First-principles data

Within r2SCAN+rVV10, YBiTe3 [No. 160] is found to have a m*e along the lightest axis of 0.77 m_0, a heaviest principal electron mass of 0.96 m_0, an electron density-of-states effective mass of 1.64 m_0, an energy separation to the next conduction band at the CBM of 0.25 eV, a smallest splitting between the lowest and next conduction bands near the conduction band minimum of 0.18 eV and a lowest hole effective mass in any crystal direction of 0.55 m_0.

Within r2SCAN+D3, BiI2Br [No. 62] is found to have a m*e along the lightest axis of 0.27 m_0, a heaviest principal electron mass of 3.87 m_0, an electron density-of-states effective mass of 1.97 m_0, an energy separation to the next conduction band at the CBM of 0.15 eV, a smallest splitting between the lowest and next conduction bands near the conduction band minimum of 0.00 eV and a lowest hole effective mass in any crystal direction of 0.59 m_0.

Cs2Sn2O3 [R-3m] was studied in r2SCAN meta-GGA, where its m*e along the lightest axis equals 0.39 m_0, its heaviest principal electron mass equals 0.63 m_0, its electron density-of-states effective mass equals 0.73 m_0, its energy separation to the next conduction band at the CBM equals 0.00 eV, its smallest splitting between the lowest and next conduction bands near the conduction band minimum equals 0.00 eV and its lowest hole effective mass in any crystal direction equals 0.29 m_0.

CsBaSb [No. 194] was studied in r2SCAN meta-GGA, where its m*e along the lightest axis equals 0.25 m_0, its heaviest principal electron mass equals 0.38 m_0, its electron density-of-states effective mass equals 0.51 m_0, its energy separation to the next conduction band at the CBM equals 0.28 eV, its smallest splitting between the lowest and next conduction bands near the conduction band minimum equals 0.19 eV and its splitting between the spin-up and spin-down conduction band minima equals 0.00 eV.

Ag2HgAl2Se5 [C2] was studied in r2SCAN meta-GGA, where its m*e along the lightest axis equals 0.14 m_0, its heaviest principal electron mass equals 0.17 m_0, its electron density-of-states effective mass equals 0.15 m_0, its energy separation to the next conduction band at the CBM equals 2.67 eV, its smallest splitting between the lowest and next conduction bands near the conduction band minimum equals 2.51 eV and its lowest hole effective mass in any crystal direction equals 1.08 m_0.

Rb2SnTe5 [I4/mcm] was studied in DFT (PBE), where its m*e along the lightest axis equals 0.402 m_0, its heaviest principal electron mass equals 0.516 m_0, its electron density-of-states effective mass equals 0.525 m_0, its energy separation to the next conduction band at the CBM equals 0.27 eV, its lowest hole effective mass in any crystal direction equals 2.781 m_0 and its highest hole effective mass in any crystal direction equals 3.052 m_0.

Within r2SCAN meta-GGA, InTeI [No. 36] is found to have a m*e along the lightest axis of 0.18 m_0, a heaviest principal electron mass of 0.41 m_0, an electron density-of-states effective mass of 0.23 m_0, an energy separation to the next conduction band at the CBM of 0.73 eV, a smallest splitting between the lowest and next conduction bands near the conduction band minimum of 0.59 eV and a splitting between the spin-up and spin-down conduction band minima of 0.00 eV.

Ge2SiTe3 [P3m1] was studied in r2SCAN meta-GGA, where its m*e along the lightest axis equals 0.09 m_0, its heaviest principal electron mass equals 0.32 m_0, its electron density-of-states effective mass equals 0.63 m_0, its energy separation to the next conduction band at the CBM equals 0.27 eV, its smallest splitting between the lowest and next conduction bands near the conduction band minimum equals 0.18 eV and its lowest hole effective mass in any crystal direction equals 0.16 m_0.

Within r2SCAN meta-GGA, Na2PtO2 [No. 71] is found to have a m*e along the lightest axis of 0.55 m_0, a heaviest principal electron mass of 2.65 m_0, an electron density-of-states effective mass of 1.87 m_0, an energy separation to the next conduction band at the CBM of 2.81 eV, a smallest splitting between the lowest and next conduction bands near the conduction band minimum of 2.17 eV and a lowest hole effective mass in any crystal direction of 1.03 m_0.

Within r2SCAN meta-GGA, zinc-blende CdTe [F-43m] is found to have a m*e along the lightest axis of 0.101 m_0, a heaviest principal electron mass of 0.101 m_0, an electron density-of-states effective mass of 0.095 m_0, an energy separation to the next conduction band at the CBM of 3.91 eV, a lowest hole effective mass in any crystal direction of 0.596 m_0 and a highest hole effective mass in any crystal direction of 0.596 m_0. As measured, it has an electron mass of 0.11 m_e (298 K) and a hole mass of 0.66 m_e (zincblende, 77 K).

Within r2SCAN meta-GGA, LiZnF3 [No. 161] is found to have a m*e along the lightest axis of 0.54 m_0, a heaviest principal electron mass of 0.57 m_0, an electron density-of-states effective mass of 0.55 m_0, an energy separation to the next conduction band at the CBM of 4.79 eV, a smallest splitting between the lowest and next conduction bands near the conduction band minimum of 4.60 eV and a lowest hole effective mass in any crystal direction of 2.38 m_0.

CsYTe2 [No. 166] was studied in r2SCAN+rVV10, where its m*e along the lightest axis equals 0.44 m_0, its heaviest principal electron mass equals 1.40 m_0, its electron density-of-states effective mass equals 1.35 m_0, its energy separation to the next conduction band at the CBM equals 0.26 eV, its smallest splitting between the lowest and next conduction bands near the conduction band minimum equals 0.09 eV and its lowest hole effective mass in any crystal direction equals 0.43 m_0.

Within a calculation of effective masses (r2SCAN on HSE06's structure, without spin-orbit coupling), In5Cr3O12 [I213] is found to have a m*e along the lightest axis of 0.34 m_0, a heaviest principal electron mass of 0.34 m_0, an electron density-of-states effective mass of 0.21 m_0, an energy separation to the next conduction band at the CBM of 1.24 eV, a smallest splitting between the lowest and next conduction bands near the conduction band minimum of 1.13 eV and a splitting between the spin-up and spin-down conduction band minima of 0.11 eV.

YSeI [No. 59] was studied in DFT (PBE), where its m*e along the lightest axis equals 0.73 m_0, its heaviest principal electron mass equals 19.41 m_0, its electron density-of-states effective mass equals 2.72 m_0, its energy separation to the next conduction band at the CBM equals 0.31 eV, its smallest splitting between the lowest and next conduction bands near the conduction band minimum equals 0.00 eV and its lowest hole effective mass in any crystal direction equals 0.36 m_0.

Within a calculation of effective masses (r2SCAN on HSE06's structure, without spin-orbit coupling), NaMn2AuP2 [No. 107] is found to have a m*e along the lightest axis of 0.65 m_0, a heaviest principal electron mass of 13.86 m_0, an electron density-of-states effective mass of 2.40 m_0, an energy separation to the next conduction band at the CBM of 1.13 eV, a smallest splitting between the lowest and next conduction bands near the conduction band minimum of 0.32 eV and an average effective mass of holes of 0.44 m_0.

Within DFT (PBE), Os2HfSn [No. 225] is found to have a m*e along the lightest axis of 0.965 m_0, a heaviest principal electron mass of 0.965 m_0, an electron density-of-states effective mass of 3.914 m_0, an energy separation to the next conduction band at the CBM of 0.22 eV, a lowest hole effective mass in any crystal direction of 0.131 m_0 and a highest hole effective mass in any crystal direction of 0.131 m_0.

potassium tellurate(IV) [No. 147] was studied in r2SCAN+rVV10, where its m*e along the lightest axis equals 1.09 m_0, its heaviest principal electron mass equals 1.72 m_0, its electron density-of-states effective mass equals 1.91 m_0, its energy separation to the next conduction band at the CBM equals 1.17 eV, its smallest splitting between the lowest and next conduction bands near the conduction band minimum equals 0.76 eV and its splitting between the spin-up and spin-down conduction band minima equals 0.00 eV.

Within r2SCAN meta-GGA, ordered Ge0.5Si0.5 [No. 187] is found to have a m*e along the lightest axis of 0.34 m_0, a heaviest principal electron mass of 0.49 m_0, an electron density-of-states effective mass of 2.00 m_0, an energy separation to the next conduction band at the CBM of 0.64 eV, a smallest splitting between the lowest and next conduction bands near the conduction band minimum of 0.46 eV and a lowest hole effective mass in any crystal direction of 0.31 m_0.

LiCuTeBr6 [R3] was studied in r2SCAN+D4, where its m*e along the lightest axis equals 3.22 m_0, its heaviest principal electron mass equals 3.24 m_0, its electron density-of-states effective mass equals 6.29 m_0, its energy separation to the next conduction band at the CBM equals 0.18 eV, its smallest splitting between the lowest and next conduction bands near the conduction band minimum equals 0.05 eV and its lowest hole effective mass in any crystal direction equals 3.44 m_0.

Within r2SCAN meta-GGA, Tl2SrS2 [No. 166] is found to have a m*e along the lightest axis of 0.97 m_0, a heaviest principal electron mass of 1.08 m_0, an electron density-of-states effective mass of 2.88 m_0, an energy separation to the next conduction band at the CBM of 0.34 eV, a smallest splitting between the lowest and next conduction bands near the conduction band minimum of 0.21 eV and a lowest hole effective mass in any crystal direction of 0.25 m_0.

chalcopyrite ZnSnAs2 [I-42d] was studied in r2SCAN+rVV10, where its m*e along the lightest axis equals 0.03 m_0, its heaviest principal electron mass equals 0.04 m_0, its electron density-of-states effective mass equals 0.03 m_0, its energy separation to the next conduction band at the CBM equals 1.05 eV, its smallest splitting between the lowest and next conduction bands near the conduction band minimum equals 0.95 eV and its lowest hole effective mass in any crystal direction equals 0.36 m_0. In the lab, it shows a hole mass of 0.5 m_e (preliminary value).

ScSI [Pmmn] was studied in r2SCAN+rVV10, where its m*e along the lightest axis equals 0.97 m_0, its heaviest principal electron mass equals 4.88 m_0, its electron density-of-states effective mass equals 5.58 m_0, its energy separation to the next conduction band at the CBM equals 0.68 eV, its smallest splitting between the lowest and next conduction bands near the conduction band minimum equals 0.00 eV and its lowest hole effective mass in any crystal direction equals 0.23 m_0.

Within r2SCAN meta-GGA, MgAl2Te2S2 [No. 164] is found to have a m*e along the lightest axis of 0.26 m_0, a heaviest principal electron mass of 1.31 m_0, an electron density-of-states effective mass of 1.68 m_0, an energy separation to the next conduction band at the CBM of 0.32 eV, a smallest splitting between the lowest and next conduction bands near the conduction band minimum of 0.07 eV and a lowest hole effective mass in any crystal direction of 0.97 m_0.

silver(I) selenite [No. 157] was studied in r2SCAN+rVV10, where its m*e along the lightest axis equals 0.46 m_0, its heaviest principal electron mass equals 4.16 m_0, its electron density-of-states effective mass equals 1.41 m_0, its energy separation to the next conduction band at the CBM equals 3.48 eV, its smallest splitting between the lowest and next conduction bands near the conduction band minimum equals 3.11 eV and its lowest hole effective mass in any crystal direction equals 0.92 m_0.